DFT results

r2SCAN predicts that nitrogen in an interstitial position complexed with nitrogen in an interstitial position in m-hafnium oxide (net charge 0 e) (remark: such values missed their lab check, which had only other elements; the frozen core may make Hf's shifts 10 to 20% too large) has a Hf 4f EB(defective) − EB(pristine) in the initial-state picture for an atom 2.4 Å from the defect centre of 0.40 eV, a Hf 4f EB(defective) − EB(pristine) in the initial-state picture for an atom 2.5 Å from the defect centre of 0.29 eV, a Hf 4f EB(defective) − EB(pristine) in the initial-state picture for an atom 2.6 Å from the defect centre of 0.30 eV, a Hf 4f EB(defective) − EB(pristine) in the initial-state picture for an atom 3.2 Å from the defect centre of 0.10 eV and a Hf 4f EB(defective) − EB(pristine) in the initial-state picture for an atom 3.3 Å from the defect centre of 0.14 eV.